Simulation summary

Fe2USi2 (I4/mmm), under biaxial strain of +1.5% in the (001) plane; PBEsol; electronic density of states near the Fermi level (within about 0.2 eV) 0.844 states/eV per atom; spin polarization P close to the Fermi level 2.57 %; largest atomic spin magnetic moment 0.636 Bohr magnetons; ΔE vs. the undeformed cell 7.766 meV/atom; average in-plane stress (tensile positive) 5.765 GPa
CrW2Se4Te2 (P3m1), at p = 8 GPa; GW (G₀W₀@r2SCAN); calculated smallest valence-to-conduction band gap at the same k-point 0.951 eV
C26H34N4 (P-1), at p = 3 GPa; rVV10 (remark: doubtful: the cell isn't fully relaxed); harmonic average of the effective mass of holes over crystal directions 1.184 m₀
Sc2GeTe (P3m1), P3m1 atomic arrangement with 25% mixed pairs; r2SCAN; theoretical density 5.056 g cm⁻³; mean NN distance 2.808 Å
Sb2STe2 (R-3m); GAM; calculated smallest valence-to-conduction band gap at the same k-point 0.251 eV
α-oxygen (C2/m); PBEsol+SOC; largest atomic spin magnetic moment 0.806 Bohr magnetons; maximum absolute local orbital moment 0.001 Bohr magnetons
C2H8ZnN2O4Te2 (P2_1/c), at p = 8 GPa; rVV10; volume per atom 10.7 Å^3/atom
CdCaBaSb2 (Cmc2_1), +3% uniaxial strain parallel to [100]; M11; calculated smallest valence-to-conduction band gap at the same k-point 5.283 eV
GaNb4C3 (P6_3/mmc); PET-MAD-S 1.6 (machine-learned potential); wavenumber of the lowest-lying optical phonon at the Brillouin zone centre (negative if imaginary) 48.56 1/cm
Au3KRb2Sb2 (R-3m); PBEsol; harmonic average of the effective mass of holes over crystal directions 0.460 m₀
HgCd5O6 (C2/m); MACE-MPA-0 (machine-learned potential); formation energy per atom -1.00 eV atom⁻¹
Nb3HfO8 (R-3m), under biaxial strain of +1% in the (0001) plane; LDA; calculated VBM–CBM gap 0.00 eV
KNbS2 (P-6m2); MVS (remark: doubtful); CBM effective mass 0.50 m₀
In2Ag2Cu4Ni (C2/m), same cell size and shape as AuCu4Ag2In2; HSE06; calculated VBM–CBM gap 0.00 eV
Ag3PSe4 (Pmn2_1), under biaxial strain of -3% in the (001) plane; r2SCAN; harmonic average of the effective mass of holes over crystal directions 0.932 m₀; ΔE vs. the undeformed cell 10.68 meV/atom; average in-plane stress (tensile positive) -2.247 GPa
AlGa2Sb2P (Imm2); PBEsol; calculated smallest valence-to-conduction band gap at the same k-point 0.745 eV
Al3Cu2IrMn3 (P-62m), at p = 12 GPa; PBEsol; net spin moment 1.01 μB per atom
AlNi5Se2 (I4/mmm), under biaxial strain of +1.5% in the (001) plane; r2SCAN+rVV10; electronic density of states near the Fermi level (within about 0.2 eV) 0.553 states/eV per atom; ΔE vs. the undeformed cell 2.860 meV/atom; average in-plane stress (tensile positive) 2.125 GPa
Nb12TiTa2 (I4/m); HSE06; calculated VBM–CBM gap 0.00 eV
AuPd8Ge2 (C2/m), under biaxial strain of +3% in the (001) plane; r2SCAN; volume per atom 15.8 Å^3/atom
PbGe3Te4 (R3m), at 2 GPa; MS2; volume per atom 27.0 Å^3/atom
Ge2S3Te (P3m1); r2SCAN+rVV10; calculated VBM–CBM gap 0.00 eV
Ge4SnS2Se3 (R-3m); PET-OMat-S (machine-learned potential); GH 30.78 GPa; E_Hill 77.63 GPa; elastic stiffness coefficient c11 91.87 GPa; elastic stiffness coefficient c12 27.42 GPa; elastic stiffness coefficient c13 42.24 GPa; elastic stiffness coefficient c33 80.36 GPa
Au2B2S2TeSe (C2); rev-vdW-DF2 (remark: doubtful: the gap is so narrow that the bands may be inverted); harmonic average of the effective mass of holes over crystal directions 0.498 m₀
CdCaC2O6 (R-3); r2SCAN; CBM effective mass 0.82 m₀
AlSnIr2Fe2Ti2 (P-4m2); PBEsol+SOC; calculated VBM–CBM gap 0.00 eV
C10H8Br2Cl2N2Pt (P-1), at 2 GPa; SCAN+rVV10; calculated VBM–CBM gap 1.82 eV
Rh3Cr (Pm-3m); r2SCAN; net spin moment 0.43 μB per atom
ZnSn2Mg3O6 (P4mm); r2SCAN+D3(BJ); volume per atom 15.7 Å^3/atom
Pb8S5Se3 (C2/m), C2/m atomic arrangement with 46% mixed pairs; HSE06 (remark: doubtful: it includes the strain energy of another functional's geometry); configurational energy relative to the ordered Cm structure containing 42% unlike pairs -0.842 meV/atom
Al6InBN8 (P3m1); r2SCAN; formation energy per atom -1.20 eV atom⁻¹
Hg6TeSe5 (P1); PBEsol; formation energy per atom -0.17 eV atom⁻¹